formula; case; functional; shortest non-bonded adsorbate H to surface C distance [angstrom]
SiMe3(NMe2) adsorbed on a free sheet of graphene; coverage 0.77 per nm², intact; r2SCAN+rVV10; 2.74